Computed values

Formula  Space group  Functional  Result
CuMgNaF<sub>6</sub>  P312, No. 149  PBEsol  second-order elastic constant C<sub>44</sub> 17.31 GPa; largest on-site spin moment 1.120 Bohr magnetons; ν<sub>VRH</sub> 0.278; speed of sound (longitudinal, polycrystalline) 4.620 km s⁻¹; transverse sound velocity v<sub>t</sub> of the polycrystalline aggregate 2.562 km s⁻¹; Θ<sub>D</sub> (elastic) 365.6 K
Al<sub>4</sub>NP<sub>2</sub>Bi  P-4m2, No. 115  PET-MAD-S 1.6 (machine-learned potential)  second-order elastic constant C<sub>44</sub> 41.36 GPa; ν<sub>VRH</sub> 0.316; speed of sound (longitudinal, polycrystalline) 5.550 km s⁻¹; transverse sound velocity v<sub>t</sub> of the polycrystalline aggregate 2.876 km s⁻¹; Θ<sub>D</sub> (elastic) 355.1 K